DFT results

Within PBE0-D3(BJ), the gas-phase reaction Mg(OtBu)2 + H2O → Mg(OH)(OtBu) + tBuOH (remark: not checked against measurements; the saddle lies below the separated products; the reactants first form a complex; the barrier from the reactants' complex may be much higher) is found to have a one-step activation enthalpy at 298 K relative to the separated reactants of -89.9 kJ/mol and a ΔS$_{act}$ at 298 K, 1 bar (one step, reactants at infinite separation) of -140 J/(mol K).
Within PW6B95-D3(BJ)//ωB97X-D3(BJ), the gas-phase protolysis Rh(MeCp)(chd) + HCl → Rh(chd)Cl + MeCpH (MeCpH: 1-methylcyclopentadiene, chd: 1,3-cyclohexadiene) (remark: the same calculation in ωB97M-V missed its lab check on activation energies; the saddle lies below the separated products) is found to have a ΔH‡ (298 K, singlet path, vs. separated reactants) of 82.5 kJ/mol.
the gas-phase reaction Si(CH3)2(N(CH3)2)2 + cyclo[CH2SiH2CH2SiH2] → Si(CH3)2(N(CH3)2)(CH2SiH2CH2SiH2N(CH3)2) (second reactant: a molecular model of a carbosilane ring of two Si; surface modeled: a low-k organosilicate) was studied in r²SCAN-D4//ωB97X-D3(BJ) (remark: not checked against measurements), where its ΔH‡ (298 K, singlet path, vs. separated reactants) equals 149.8 kJ/mol.
the gas-phase reaction Al(C2H5)2(EtCp) → Al(C2H5)2(CH3) + cyclo[C(CH2)CHCHCHCH] was studied in r²SCAN-D4//PBE0-D3(BJ) (remark: the same calculation in ωB97M-V missed its lab check on main-group barriers; a bond opens before this saddle, over an unknown barrier), where its transition-state enthalpy relative to reactants at 298 K, one step equals 169.3 kJ/mol.